When interstitial W in GaAs (charge +2, spin 1, about C3v symmetry, nucleus: As with 4 Ga at 2.50 to 2.53 Å and 1 W at 2.78 Å, 2.78 Å from the atom with the most spin, mean of 3 alike) is calculated with PBEsol on HSE06 geometries, the ⁷⁵As nuclear quadrupole coupling constant is 26.7 MHz and the integrated spin magnetization in the atom's Voronoi volume is 0.088 electrons.